Simulation summary

Calculations on Sc2Os12P7 (P-6) with DFT-r2SCAN yield a heat of formation of -0.43 eV/atom.

With DFT-r2SCAN, we obtain for cubic nickel(II) oxide a heat of formation of -1.17 eV/atom. Experiment gives NiO (Fm-3m) a formation enthalpy of -239.7 kJ/mol (298.15 K).

With DFT-r2SCAN, we obtain for La₂Ni₄Si₃Zn (P4̄m2) a heat of formation of -0.68 eV/atom.

Calculations on Ba3WN4 (Pbca) with DFT-r2SCAN yield a heat of formation of -1.14 eV/atom.